{"compound": "a-InGaZnO4 (cooling rate 270 K/ps)", "system": "Zn atom (bonded to 4 O and 1 H; to 5 O without the defect; 1.93 Å from the defect) at an O vacancy holding one H (charge +1; as H on metal; the missing O was bonded to 2 In and 2 Zn; nearest metals Zn at 1.7 Å, Zn at 2.0 Å, In at 2.1 Å, In at 3.0 Å and In at 3.5 Å)", "method": "r²SCAN", "remark": "not checked against measurements; a learned potential made the glass; without the cell's charged background, about 0.2 eV higher per unit of positive charge; with the core hole its sign may differ", "Zn 1s binding energy shift in the initial-state approximation, relative to the Zn mean in the pristine film [eV]": 0.72, "initial-state Zn 1s core-level shift (CLS) from the same atom's binding energy in the pristine structure [eV]": 0.66}